First-principles data

Within r2SCAN meta-GGA, an In atom (bonded to 5 O; 3.89 Å from the defect) at an O vacancy holding one H (charge -1; as H on metal; the missing O was bonded to 1 In, 2 Ga and 1 Zn; nearest metals Ga at 1.8 Å, Ga at 2.1 Å, In at 2.3 Å, Zn at 2.4 Å and In at 3.7 Å) in InGaZnO₄ (amorphous) (remark: such values missed their lab check, which had only other elements; a learned potential made the glass; metals trap two of the electrons, and in HSE06 such forms are almost never as stable as charge +1) is found to have a quadrupole coupling C_Q of ¹¹⁵In of -306 MHz and a field-gradient asymmetry η of 0.77.